First-principles data

Sc4Ag2MgCu [#38] by DFT-PBEsol → average volume per atom 19 Å³ per atom
Bi2In3SbTe9 [#8], nanosheet, 2-layer by DFT (LDA) (remark: doubtful) → CBM depth below vacuum 5.2 eV
tetradymite-type Bi2Se2Te, Al substituting for Bi, 1 in 14 by OFR2 (remark: doubtful: it includes the strain energy of another functional's geometry) → substitutional energy -0.6 eV
La3Ru [#62], Fe_Ru, 1 of 8 replaced by DFT-PBEsol → electronic density of states near the Fermi level (within about 0.4 eV) 1.151 states/eV per atom
Nb2Mn2FeAl [#63] by DFT (r2SCAN) → average nearest-neighbor distance around Fe (CN = 12) 2.673 angstrom
BeSnPAs [#24], Ge_Sn, 1 of 8 replaced by hybrid DFT (HSE06) (remark: doubtful: it includes the strain energy of another functional's geometry) → substitutional energy 0.1 eV
Hf2MnO3 [P-62c] by PBEsol+DMFT → largest paramagnetic-state d-shell local moment at long times 4.464 μB, largest instantaneous d-shell magnetic moment 4.537 μB
Mg4CuIn (100) [#15], film 7.6 angstroms in thickness by DFT-PBEsol → electronic density of states near the Fermi level (within about 0.2 eV) 0.532 states/eV per atom
CrFe2Pd8 [C2/m] by HISS (remark: not the ground state) → calculated band gap Eg 0.0 eV
NiCu8 [#139], Li_Cu (next to 10 Cu and 2 Ni), 1 of 24 replaced by DFT-PBEsol → substitutional energy 0.0 eV
Nb3Al5 [#123], Fe_Al (next to 6 Al and 6 Nb), 1 of 20 replaced by hybrid DFT (HSE06) (remark: doubtful) → net magnetic moment of the simulation cell (spin only) 2.402 μB
YIrZn [#63] by DFT (r2SCAN) → a 4.132 angstrom, lattice parameter b 9.885 angstrom, unit cell dimension c 5.536 angstrom
ZrPdGe [Cmc21] by DFT-PBEsol → average volume per atom 17 Å³ per atom
ScAl2Si2 (0001) [#164], film 12.3 angstroms in thickness by DFT-PBEsol → surface energy 1.1 J m⁻²
MgSc3In2 [P4/mmm] by SCAN+rVV10 → electronic density of states near the Fermi level (within about 0.2 eV) 0.682 states/eV per atom
BaAs2 [#7], Pb_As (site 4 of 6), 1 of 24 replaced by r2SCAN+rVV10 → net magnetic moment of the simulation cell (spin only) 1 μB, largest atomic spin magnetic moment 0.168 μB